Q: What does r2SCAN+rVV10 give for vacancy-ordered double perovskite cesium hexabromoplatinate?
A: The shear modulus is 8.9 GPa, the Young's modulus is 22.5 GPa, the Poisson ratio is 0.26, the density is 5.26 g/cm³, the hydrostatic bulk modulus is 15.6 GPa and the universal anisotropy index is 0.50.

Q: What does DFT-r2SCAN give for YNb2B6 [P6/mmm]?
A: The shear modulus is 205 GPa, the Young's modulus is 481 GPa, the Poisson ratio is 0.17, the density is 6.26 g/cm³, the hydrostatic bulk modulus is 245 GPa and the universal anisotropy index is 0.30.

Task: estimate the r2SCAN+rVV10 result for IrTe6Br3 [R-3c].
Answer: shear modulus 9.9 GPa, Young's modulus 26.1 GPa, Poisson ratio 0.32, density 6.42 g/cm³, hydrostatic bulk modulus 23.3 GPa and universal anisotropy index 4.1

Q: What does r2SCAN+U give for tungsten pentoxide (W2O5) [No. 10]?
A: The shear modulus is 80.3 GPa, the Young's modulus is 214 GPa, the Poisson ratio is 0.33, the density is 7.89 g/cm³, the hydrostatic bulk modulus is 207 GPa and the universal anisotropy index is 6.0.

Task: estimate the r2SCAN+U result for CaFeSn(PO4)3 [R3c].
Answer: shear modulus 58.5 GPa, Young's modulus 153 GPa, Poisson ratio 0.31, density 3.50 g/cm³, hydrostatic bulk modulus 133 GPa and universal anisotropy index 0.02

Q: What does r2SCAN+rVV10 give for C20H16N4O16Pr2 [P-1]?
A: The shear modulus is 14.3 GPa, the Young's modulus is 38.2 GPa, the Poisson ratio is 0.34, the density is 2.45 g/cm³, the hydrostatic bulk modulus is 33.7 GPa and the universal anisotropy index is 3.8.

Q: What does r2SCAN+U give for La5FeRe3O16 [No. 2]?
A: The shear modulus is 59.9 GPa, the Young's modulus is 158 GPa, the Poisson ratio is 0.32, the density is 7.99 g/cm³, the hydrostatic bulk modulus is 146 GPa and the universal anisotropy index is 0.32.

Q: What does DFT-r2SCAN give for BaYMg2Au4 [No. 166]?
A: The shear modulus is 23.4 GPa, the Young's modulus is 62.1 GPa, the Poisson ratio is 0.33, the density is 9.21 g/cm³, the hydrostatic bulk modulus is 58.3 GPa and the universal anisotropy index is 0.20.